Simulation summary

At the r²SCAN level, cubic FeCu$_6$GeSe$_8$ [F$\bar{4}$3m] shows a number of electrons in occupied 4p states per Ge atom of 2.2, a number of electrons in occupied 4p states per Se atom of 4.7 and a selenium 4p band centre (filled states only, Fermi level at zero) of -3.40 eV.
At the r²SCAN level, orthorhombic ScAu$_3$ intermetallic [Pmmn] shows a modulus of rigidity (G) of 40.3 GPa, a Young modulus of 110 GPa, a Poisson's coefficient ν of 0.36, a theoretical density of 14.7 g cm⁻³, a modulus of hydrostatic compression of 133 GPa and an A$_U$ of 0.45.
At the r²SCAN level, Li2AgRhBr6 [R3] shows an effective mass of holes in the a–b plane of 5.7 m_e and a c-axis hole mass m$_h$,c of 9.6 m_e.
According to r²SCAN, monoclinic copper indium molybdenum oxide (CuInMo$_2$O$_8$) [C2/c] has an average Bader charge of Cu of 1.06 e, an average Bader charge of In of 2.06 e, an average Bader charge of Mo of 2.79 e and an average Bader charge of O of -1.09 e.